Computed values

Ca₂RhPtN [P4/mmm, no. 123] | r²SCAN | field gradient Vzz (N) -3.81 ×10²¹ V/m² | field gradient's asymmetry (N) 0.00 | quadrupole coupling size (N) 1.88 MHz | highest NQR line (N) 1.41 MHz
Li₂CaMoCl₈ [P1̄, no. 2] | r²SCAN+U+rVV10 | electron density of states mass 5.4 m_e | effective density of conduction states at 300 K 3.2e+20 per cm³ | distance to the next conduction band of its spin 1.24 eV | hole mass 23 m_e | hole density of states mass 12 m_e | effective density of valence states at 300 K 1.1e+21 per cm³
PdSe₂S₄Br₂ [P1̄, no. 2] | HSE | calculated least direct gap 2.11 eV | calculated band gap with spin-orbit coupling 2.11 eV
Li₂BaPa₂O₇ [I4/mmm, no. 139] | r²SCAN | volume 15.0 Å³/atom
TlAlO₂ [R32, no. 155] | r²SCAN | field gradient Vzz (Tl) -3.50 ×10²¹ V/m² | field gradient's asymmetry (Tl) 0.00 | field gradient Vzz (Al) -0.17 ×10²¹ V/m² | field gradient's asymmetry (Al) 0.00 | quadrupole coupling size (Al) 0.601 MHz | highest NQR line (Al) 0.180 MHz
NaCa₂PuS₄ [P2/m, no. 10] | r²SCAN | sizes of spin moments (with spin-orbit coupling, Pu) 4.54 μB | net spin moment (with spin-orbit coupling) 4.84 μB per formula unit
Ag7Al2 [P-3m1] | r²SCAN | states at the Fermi level 0.27 per eV per atom
SrSc₄Si₅O₁₇ [P2₁/m, no. 11] | r²SCAN | nearest neighbours (Si–O) 1.61 Å | nearest neighbours (Sc–O) 2.06 Å | nearest neighbours (Sr–O) 2.53 Å